First-principles data

DFT (PBEsol) gives a neutral vacancy on the O sublattice (4-fold site) in ferroelectric orthorhombic HfO₂ (24 atoms per supercell) an average nearest-neighbor outward relaxation at the defect site of -0.007 Å and a maximum atomic displacement in the host lattice of 0.070 Å.
DFT (LDA) predicts that Zr substituting for Hf in Hf₂AuAl₃ (space group R3̄m) (12.5% Zr doping) has an electronic DOS in a window of about ±0.4 eV centered on the Fermi energy of 0.634 states/eV per atom.
DFT (r2SCAN) gives AlIn₅WO₁₂ (space group P1) a theoretical density of 7.171 g/cm3, an average nearest-neighbor distance ⟨d_NN⟩ of 1.973 Å, a cell length a of 6.004 Å, a cell parameter along the b axis of 6.279 Å, a cell length c of 6.295 Å and a mean Al–neighbor distance (6 nearest neighbors) of 2.049 Å.
DFT (LDA) predicts that InGaPAs (space group R3m) has a computed largest energy gap near the Fermi level of 0.284 eV and a computed HOMO-LUMO gap of 0.284 eV.
hybrid DFT (HSE06) gives a (112̄0)-oriented Al₂PAs surface (space group R3m) (t_film = 13.8 Å) a computed band gap E_g of 1.6 eV.
rev-vdW-DF2 gives a sheet of W2SSe2Te (space group Cm) (1 layer) (remark: doubtful) an electron affinity (EA) of 3.5 eV.
PW91 predicts that Zn substituting for Fe in L12 Ni3Fe (space group Pm-3m) (25% Zn) has an electronic DOS in a window of about ±0.4 eV centered on the Fermi energy of 0.883 states/eV per atom, a spin polarisation near the Fermi level of -48.74 %, a net μ_spin per cell of 14.83 μB and a largest atomic spin magnetic moment of 2.788 μB.
DFT (r2SCAN) predicts that Pb substituting for In in a sheet of InGaSe2 (1 in 9) (remark: doubtful) has a VBM depth below vacuum of 4.9 eV.
DFT (r2SCAN) predicts that Ba₄I₅Cl₃ (space group Pm) has a polycrystalline shear modulus in the Voigt-Reuss-Hill approximation of 10.71 GPa, an aggregate Young's modulus Y (VRH) of 28.05 GPa, a frequency of the highest optical mode at Γ in the computed cell of 174.8 1/cm, a VRH Poisson's ratio of 0.309, a polycrystalline longitudinal elastic wave velocity v_l of 2.894 km/s and an aggregate shear-wave velocity V_S of 1.521 km/s.
DFT (r2SCAN) predicts that Al₂AsSb (space group P3m1) has a cell length a of 4.180 Å, a cell length c of 6.902 Å, a theoretical density of 3.985 g/cm3, an average nearest-neighbor distance ⟨d_NN⟩ of 2.522 Å and a mean Al–neighbor distance (4 nearest neighbors) of 2.571 Å.
DFT (PBE) gives a neutral vacancy on the Hf sublattice (site 1 of 2) in a sheet of Hf₂Te₃S₃ (32 atoms per supercell) a separation of the outermost nuclei along the surface normal of 7.076 Å, an average nearest-neighbor outward relaxation at the defect site of 0.030 Å and a maximum atomic displacement in the host lattice of 0.482 Å.
PBEsol+U predicts that a (110)-oriented anatase TiO₂ surface (space group I4₁/amd) (t_film = 6.6 Å) has a specific surface energy of 1.5 J m-2. Measurements on TiO2 (anatase, I41/amd) find a mean surface energy of 0.74 J/m² (anhydrous surface).
DFT (PBE) predicts that a (001)-oriented NaLaO₂ surface (space group I4₁/amd) (t_film = 11.4 Å) has a specific surface energy of 0.5 J m-2.
HSE03 predicts that Sc2ZnSnO6 (space group R3) has a computed largest energy gap near the Fermi level of 4.478 eV and a computed HOMO-LUMO gap of 4.478 eV.
PET-OMat-S (machine-learned potential) gives a (010)-oriented PtPdGe₂ surface (space group Pmc2₁) (t_film = 18.8 Å) a specific surface energy of 1.4 J m-2.
DFT (r2SCAN) gives Ru5Pt3 (space group P-6m2) an electronic DOS in a window of about ±0.4 eV centered on the Fermi energy of 1.018 states/eV per atom.
PET-OMat-S (machine-learned potential) predicts that a (010)-oriented marcasite-type FeP₂ surface (space group Pnnm) (t_film = 8.5 Å) has a specific surface energy of 1.7 J m-2.
rev-vdW-DF2 predicts that a (001) surface slab of NiAs₂ (t ≈ 9 Å, outermost Ni atoms replaced with Pd) has a work function of 5.0 eV.
r2SCANh gives GeSi₄ (space group Cm) a computed largest energy gap near the Fermi level of 1.325 eV and a computed HOMO-LUMO gap of 1.325 eV. Experiment gives Si0.8Ge0.2 (alloy, amorphous) an optical gap of 1.62 eV (film, hydrogenated (a-Si1-xGex:H), glow discharge).
SevenNet-0 (machine-learned potential) predicts that BaSrCuWO6 (space group I-4) (remark: doubtful) has a mixing energy relative to Sr₂CuWO₆ and Ba₂CuWO₆ in the I4/m structure of 10.07 meV atom⁻¹.
DFT (PBEsol) predicts that a (001)-oriented m-ZrO₂ surface (t_film = 5.2 Å) has an electron affinity (EA) of 3.2 eV. In the lab, ZrO2 (phase not stated) shows an electron affinity of 2.07 eV.
DFT (PBEsol) predicts that PtNiCu₂ (space group Cm) (remark: doubtful) has a net spin moment of 0.1 μB per atom.
DFT (PBE) gives a (0001)-oriented Sc₂O₃ surface (space group R3̄c) (t_film = 7.2 Å) an average nearest-neighbor distance ⟨d_NN⟩ of 2.036 Å, a z_max − z_min of the slab's atomic positions of 4.627 Å and a separation of the closest pair of atoms of 1.962 Å.
PBEsol+D3(BJ) predicts that a (100)-oriented Al₃PAs₂ surface (space group I4̄m2) (t_film = 10.0 Å) has an electron affinity (EA) of 4.5 eV.
DFT (PBE) gives a neutral vacancy on the Ga sublattice (next to 4 Sb) in Ga₂Al₃AsSb₄ (space group Cm) (30 atoms per supercell) a computed HOMO-LUMO gap of 0.000 eV.
PET-MAD-S 1.6 (machine-learned potential) predicts that a neutral vacancy on the Te sublattice (next to 2 Pd, 1 Pt and 1 Te) in PtPdTe₄ (space group P2₁/c) (vs. pure elements, 24 atoms/cell) has a defect formation enthalpy ΔH_f of 0.8 eV.
PBEsol+D3 predicts that a neutral P-on-Sb antisite in In4P3Sb (space group Amm2) (32-atom cell) has a computed HOMO-LUMO gap of 0.000 eV.
DFT (PBEsol) predicts that a (010)-oriented Zr₂Ti₂NbN₅ surface (space group Immm) (t_film = 6.6 Å) has an electronic DOS in a window of about ±0.2 eV centered on the Fermi energy of 0.370 states/eV per atom.
GFN1-xTB (tight binding) predicts that luzonite-type InGa₃N₄ has an average volume per atom of 14 Å³ per atom.
optB88-vdW predicts that BiSb₃Se₂Te₄ (space group Cm) (remark: doubtful: it includes the strain energy of another functional's geometry) has a ΔE_f of -0.2 eV atom⁻¹.
DFT (PBEsol) predicts that a (112̄0)-oriented α-GeTe surface (t_film = 8.3 Å) has a VBM depth below vacuum of 4.6 eV.
SevenNet-0 (machine-learned potential) gives HfTa₂Si₆ (space group C222) (remark: without LO-TO splitting) a highest optical phonon frequency at Γ of 356 1/cm.